Computed values

MnVTe3 [P21/m]
functional: r2SCAN
largest atomic moment: 4.04 μB
magnetisation: 0.54 T
size of the spin polarisation at Fermi level: 94 %
lead of parallel spins over the best other order: 33 meV per magnetic atom